1. amorphous 3:1:1 indium-gallium-zinc oxide, In atom (with a share of the trapped electrons; neighbours O at 2.15, 2.17 and 2.26 Å; nearest metal Zn at 2.52 Å; 2.68 Å from the defect) at interstitial H (charge -1; as a hydroxyl; nearest metals In at 2.4 Å, In at 2.7 Å, In at 2.7 Å, In at 3.0 Å and Ga at 3.2 Å): DFT-r2SCAN (remark: such values missed their lab check, which had only other elements; a learned potential made the glass; the structure isn't a minimum in HSE06; it may ionize in a larger cell; metals trap two of the electrons, and in HSE06 such forms are almost never as stable as charge +1) nuclear quadrupole interaction constant C_Q(¹¹⁵In) -297 MHz, asymmetry parameter of the nuclear quadrupole interaction 0.86
2. amorphous oxide of In and Zn in the atomic ratio 2:1, In atom (bonded to 5 O at 2.11 to 2.23 Å), melt-quench model no. 3, without defects: HSE06 on r2SCAN geometries (remark: such values missed their lab check, which had only other elements; a learned potential made the glass) nuclear quadrupole interaction constant C_Q(¹¹⁵In) 278 MHz
3. amorphous 1:3:2 indium-gallium-zinc oxide, In atom (bonded to 5 O at 2.04 to 2.18 Å), melt-quench model no. 8, without defects: DFT-r2SCAN (remark: such values missed their lab check, which had only other elements; a learned potential made the glass) nuclear quadrupole interaction constant C_Q(¹¹⁵In) -119 MHz, asymmetry parameter of the nuclear quadrupole interaction 0.82
4. amorphous oxide of In and Zn in the atomic ratio 5:1, In atom (bonded to 5 O and 1 H; to 6 O without the defect; 2.13 Å from the defect) at an O vacancy holding one H (charge +1; as H on metal; the missing O was bonded to 2 In and 2 Zn; nearest metals Zn at 1.9 Å, In at 2.2 Å, In at 2.3 Å, Zn at 2.7 Å and In at 3.8 Å): HSE06 on r2SCAN geometries (remark: such values missed their lab check, which had only other elements; a learned potential made the glass; the sign means little, as η is near 1) nuclear quadrupole interaction constant C_Q(¹¹⁵In) 234 MHz
5. amorphous In-Ga-Zn oxide (In:Ga:Zn = 2:3:1), In atom (bonded to 6 O; 3.49 Å from the defect) at an O vacancy holding two H (charge 0; as two H on metals; the missing O was bonded to 1 In, 2 Ga and 1 Zn; nearest metals Ga at 2.0 Å, Ga at 2.2 Å, In at 2.3 Å, Zn at 2.8 Å and Ga at 3.4 Å): DFT-r2SCAN (remark: such values missed their lab check, which had only other elements; a learned potential made the glass) nuclear quadrupole interaction constant C_Q(¹¹⁵In) -254 MHz, asymmetry parameter of the nuclear quadrupole interaction 0.08
6. amorphous 3:2:1 indium-gallium-zinc oxide, In atom (bonded to 5 O; 3.78 Å from the defect) at an O vacancy (charge 0; the missing O was bonded to 1 In and 2 Ga; nearest metals Ga at 1.5 Å, Ga at 1.7 Å, In at 2.7 Å, Ga at 3.3 Å and Zn at 3.6 Å): HSE06 on r2SCAN geometries (remark: such values missed their lab check, which had only other elements; a learned potential made the glass; the sign means little, as η is near 1) nuclear quadrupole interaction constant C_Q(¹¹⁵In) -204 MHz
7. amorphous In-Ga-Zn oxide (In:Ga:Zn = 10:1:1), In atom (bonded to 6 O at 2.07 to 2.39 Å), defect-free, quenched sample 7: DFT-r2SCAN (remark: such values missed their lab check, which had only other elements; a learned potential made the glass) nuclear quadrupole interaction constant C_Q(¹¹⁵In) 260 MHz, asymmetry parameter of the nuclear quadrupole interaction 0.12
8. amorphous In-Ga oxide (In:Ga = 2:1), In atom (bonded to 6 O; 3.98 Å from the defect) at an O vacancy holding one H (charge +1; as H on metal; the missing O was bonded to 4 In; nearest metals In at 2.1 Å, In at 2.1 Å, In at 2.4 Å, In at 2.5 Å and Ga at 3.4 Å): HSE06 on r2SCAN geometries (remark: such values missed their lab check, which had only other elements; a learned potential made the glass) nuclear quadrupole interaction constant C_Q(¹¹⁵In) -249 MHz
9. amorphous 2:1:2 indium-gallium-zinc oxide, In atom (with a share of the trapped electrons; neighbours O at 2.19, 2.19, 2.25 and 2.29 Å; nearest metal In at 2.85 Å; 1.97 Å from the defect) at an O vacancy holding one H (charge -1; as H on metal; the missing O was bonded to 2 In and 2 Zn; nearest metals In at 2.0 Å, Zn at 2.0 Å, In at 2.1 Å, Zn at 2.3 Å and Ga at 3.4 Å): DFT-r2SCAN (remark: such values missed their lab check, which had only other elements; a learned potential made the glass; it may ionize in a larger cell; metals trap two of the electrons, and in HSE06 such forms are almost never as stable as charge +1) nuclear quadrupole interaction constant C_Q(¹¹⁵In) 219 MHz, asymmetry parameter of the nuclear quadrupole interaction 0.73
10. amorphous oxide of In and Ga in the atomic ratio 1:1, In atom (bonded to 5 O; to 4 O without the defect; 2.58 Å from the defect) at interstitial H (charge +1; as a hydroxyl; nearest metals In at 2.6 Å, In at 2.6 Å, In at 3.0 Å, In at 3.4 Å and In at 3.4 Å): HSE06 on r2SCAN geometries (remark: such values missed their lab check, which had only other elements; a learned potential made the glass) nuclear quadrupole interaction constant C_Q(¹¹⁵In) -351 MHz
11. amorphous In-Ga oxide (In:Ga = 3:1), In atom (bonded to 6 O; 3.89 Å from the defect) at an O vacancy holding two H (charge 0; as two H on metals; the missing O was bonded to 3 In and 1 Ga; nearest metals Ga at 2.1 Å, In at 2.2 Å, In at 2.2 Å, In at 2.3 Å and In at 3.6 Å): DFT-r2SCAN (remark: such values missed their lab check, which had only other elements; a learned potential made the glass) nuclear quadrupole interaction constant C_Q(¹¹⁵In) 101 MHz, asymmetry parameter of the nuclear quadrupole interaction 0.14
12. amorphous 4:2:3 indium-gallium-zinc oxide, In atom (bonded to 5 O and 1 H; to 5 O without the defect; 2.08 Å from the defect) at an O vacancy holding one H (charge -1; as H on metal; the missing O was bonded to 3 In and 1 Zn; nearest metals In at 2.0 Å, In at 2.0 Å, Zn at 2.3 Å, In at 2.7 Å and Zn at 3.2 Å): LAK on r2SCAN geometries (remark: such values missed their lab check, which had only other elements; a learned potential made the glass; it may ionize in a larger cell; metals trap two of the electrons, and in HSE06 such forms are almost never as stable as charge +1) nuclear quadrupole interaction constant C_Q(¹¹⁵In) 193 MHz
13. amorphous 2:1:3 indium-gallium-zinc oxide, In atom (bonded to 6 O; 2.49 Å from the defect) at interstitial H (charge +1; as a hydroxyl; nearest metals Ga at 2.4 Å, In at 2.5 Å, Zn at 2.6 Å, Zn at 2.7 Å and In at 3.2 Å): LAK on r2SCAN geometries (remark: such values missed their lab check, which had only other elements; a learned potential made the glass; includes a lasting rearrangement of the glass) nuclear quadrupole interaction constant C_Q(¹¹⁵In) 172 MHz
14. non-crystalline In₂O₃, In atom (bonded to 7 O; 3.65 Å from the defect) at an O vacancy with one H 2.1 Å away (charge -1; as H on metal; the missing O was bonded to 3 In; the metals nearest to the vacant site are In at 1.6 Å, In at 1.8 Å, In at 2.1 Å, In at 3.6 Å and In at 3.8 Å): HSE06 on r2SCAN geometries (remark: such values missed their lab check, which had only other elements; a learned potential made the glass; it may ionize in a larger cell; metals trap two of the electrons, and in HSE06 such forms are almost never as stable as charge +1) nuclear quadrupole interaction constant C_Q(¹¹⁵In) 110 MHz
15. amorphous In-Zn oxide (In:Zn = 1:1), In atom (bonded to 6 O; 3.55 Å from the defect) at an O vacancy holding two H (charge 0; as two H on metals; the missing O was bonded to 2 In and 2 Zn; nearest metals Zn at 2.0 Å, In at 2.1 Å, Zn at 2.5 Å, In at 2.7 Å and In at 3.4 Å): HSE06 on r2SCAN geometries (remark: such values missed their lab check, which had only other elements; a learned potential made the glass; the structure isn't a minimum in HSE06) nuclear quadrupole interaction constant C_Q(¹¹⁵In) -112 MHz
16. amorphous 5:1:3 indium-gallium-zinc oxide, In atom (bonded to 6 O at 2.09 to 2.42 Å), melt-quench model no. 5, without defects: DFT-r2SCAN (remark: such values missed their lab check, which had only other elements; a learned potential made the glass) nuclear quadrupole interaction constant C_Q(¹¹⁵In) -231 MHz, asymmetry parameter of the nuclear quadrupole interaction 0.66
17. amorphous In-Zn oxide (In:Zn = 1:2), In atom (bonded to 5 O; to 6 O without the defect; 2.38 Å from the defect) at an O vacancy (charge 0; the missing O was bonded to 3 In and 2 Zn; nearest metals Zn at 1.6 Å, In at 1.9 Å, In at 2.4 Å, Zn at 2.4 Å and In at 2.7 Å): DFT-r2SCAN (remark: such values missed their lab check, which had only other elements; a learned potential made the glass; includes a lasting rearrangement of the glass; the sign means little, as η is near 1) nuclear quadrupole interaction constant C_Q(¹¹⁵In) 225 MHz, asymmetry parameter of the nuclear quadrupole interaction 0.91
18. amorphous 1:4:1 indium-gallium-zinc oxide, In atom (bonded to 5 O at 2.04 to 2.29 Å), melt-quench model no. 4, without defects: DFT-r2SCAN (remark: such values missed their lab check, which had only other elements; a learned potential made the glass) nuclear quadrupole interaction constant C_Q(¹¹⁵In) -331 MHz, asymmetry parameter of the nuclear quadrupole interaction 0.53
19. amorphous In-Ga-Zn oxide (In:Ga:Zn = 1:2:1), In atom (bonded to 5 O at 2.11 to 2.34 Å), defect-free, quenched sample 6: HSE06 on r2SCAN geometries (remark: such values missed their lab check, which had only other elements; a learned potential made the glass) nuclear quadrupole interaction constant C_Q(¹¹⁵In) 212 MHz
20. amorphous 1:3:6 indium-gallium-zinc oxide, In atom (bonded to 5 O; 3.25 Å from the defect) at interstitial H (charge +1; as a hydroxyl; nearest metals Ga at 2.5 Å, Zn at 2.6 Å, In at 3.0 Å, Zn at 3.0 Å and Zn at 3.1 Å): DFT-r2SCAN (remark: such values missed their lab check, which had only other elements; a learned potential made the glass) nuclear quadrupole interaction constant C_Q(¹¹⁵In) 149 MHz, asymmetry parameter of the nuclear quadrupole interaction 0.63
21. amorphous 5:1:6 indium-gallium-zinc oxide, In atom (bonded to 6 O at 2.07 to 2.58 Å), melt-quench model no. 6, without defects: HSE06 on r2SCAN geometries (remark: such values missed their lab check, which had only other elements; a learned potential made the glass) nuclear quadrupole interaction constant C_Q(¹¹⁵In) 260 MHz
22. amorphous In-Ga-Zn oxide (In:Ga:Zn = 3:1:2), In atom (bonded to 6 O; 3.92 Å from the defect) (the higher in coupling of 2 such) at interstitial H (charge -1; as H on metal; nearest metals Zn at 1.7 Å, In at 1.9 Å, In at 2.2 Å, In at 2.8 Å and In at 3.2 Å): LAK on r2SCAN geometries (remark: such values missed their lab check, which had only other elements; a learned potential made the glass; usually not the lowest form at this charge) nuclear quadrupole interaction constant C_Q(¹¹⁵In) 157 MHz
23. amorphous 1:1:2 indium-gallium-zinc oxide, In atom (bonded to 5 O; to 4 O without the defect; 3.84 Å from the defect) at interstitial H (charge -1; as a hydroxyl; nearest metals Zn at 2.5 Å, Zn at 2.5 Å, Zn at 2.7 Å, Ga at 2.8 Å and In at 3.1 Å): HSE06 on r2SCAN geometries (remark: such values missed their lab check, which had only other elements; a learned potential made the glass; it may ionize in a larger cell; metals trap two of the electrons, and in HSE06 such forms are almost never as stable as charge +1; includes a lasting rearrangement of the glass) nuclear quadrupole interaction constant C_Q(¹¹⁵In) -407 MHz
24. amorphous 4:1:1 indium-gallium-zinc oxide, In atom (bonded to 6 O; 2.31 Å from the defect) at an O vacancy (charge +2; the missing O was bonded to 4 In; nearest metals In at 2.0 Å, In at 2.3 Å, In at 2.5 Å, In at 2.6 Å and In at 3.1 Å): DFT-r2SCAN (remark: such values missed their lab check, which had only other elements; a learned potential made the glass; includes a lasting rearrangement of the glass) nuclear quadrupole interaction constant C_Q(¹¹⁵In) 185 MHz, asymmetry parameter of the nuclear quadrupole interaction 0.43